Calculated properties

compound, theory, remark, energy of O(ads) [eV]
"Os(0001) at −1.5% strain, 25 °C, 10 Pa", PBE, counted from water less hydrogen, 0.01